SrPd2GeP [I4mm, tetragonal] by r2SCAN+SOC → formation energy per atom -0.83 eV atom⁻¹
MgNbRh2 [P4/mmm, tetragonal] by TM → formation energy per atom -0.46 eV atom⁻¹
Hf2WS3Te3 [P3m1, trigonal] by HSE06 (remark: doubtful: it includes the strain energy of another functional's geometry) → formation energy per atom -0.86 eV atom⁻¹
AgCuO2 [C2/m] by RPA@r2SCAN (remark: doubtful: it includes the strain energy of another functional's geometry) → formation energy per atom -0.39 eV atom⁻¹
W5GeSi4 [P4/mmm, tetragonal] by HSE06 (remark: doubtful: it includes the strain energy of another functional's geometry) → formation energy per atom 0.29 eV atom⁻¹
Sc3Ti3In2 [Amm2, orthorhombic] by BEEF-vdW (remark: doubtful: it includes the strain energy of another functional's geometry) → formation energy per atom -0.11 eV atom⁻¹
SnSi2Ge3N8 [Pm, monoclinic] by r2SCAN (remark: doubtful: two programs disagree under PBEsol) → formation energy per atom -0.41 eV atom⁻¹
MgCd2ZnS4 [Pmm2, orthorhombic] by LDA (remark: doubtful: it includes the strain energy of another functional's geometry) → formation energy per atom -0.93 eV atom⁻¹
In2SiGeO6 [P31m, trigonal] by WC → formation energy per atom -1.71 eV atom⁻¹
MgInZr8Ag2 [I4/mmm, tetragonal] by MACE-MPA-0 (machine-learned potential) → formation energy per atom -0.13 eV atom⁻¹
InGaAl4N5As [Cm] by r2SCAN → formation energy per atom -0.90 eV atom⁻¹
HfW2AlN4 [P3m1, trigonal] by r2SCAN+SOC → formation energy per atom -0.69 eV atom⁻¹
MnCu4In [F-43m, cubic] by RPA@PBEsol (remark: doubtful: it includes the strain energy of another functional's geometry) → formation energy per atom -0.06 eV atom⁻¹
WTaGeSi3 [Amm2] by TM (remark: doubtful: it includes the strain energy of another functional's geometry) → formation energy per atom -0.46 eV atom⁻¹
TcAgF6 [R-3, rhombohedral] by WC → formation energy per atom -1.93 eV atom⁻¹
LuCoZn [Imma, orthorhombic] by r2SCAN → formation energy per atom -0.21 eV atom⁻¹
HfTa3Ga2N2 [P3m1, trigonal] by PBEsol → formation energy per atom -0.83 eV atom⁻¹
CsRbK2I4 [P2/m, monoclinic] by PET-OMat-S+D3(BJ) (machine-learned potential) → formation energy per atom -1.76 eV atom⁻¹
Sn3PbS8 [R-3, rhombohedral] by r2SCAN → formation energy per atom -0.26 eV atom⁻¹
SrPdP [I41md] by SG4 → formation energy per atom -0.98 eV atom⁻¹
HgGa4Bi4Se [R3m, rhombohedral] by PET-MAD-S 1.6 (machine-learned potential) → formation energy per atom -0.10 eV atom⁻¹
Pt5Ga [P-62m, hexagonal] by optB86b-vdW → formation energy per atom -0.20 eV atom⁻¹
BAl4As4Sb [Imm2, orthorhombic] by optB88-vdW (remark: doubtful: it includes the strain energy of another functional's geometry) → formation energy per atom -0.23 eV atom⁻¹
CaGa2Si2 [P63/mmc, hexagonal] by PBEsol → formation energy per atom -0.23 eV atom⁻¹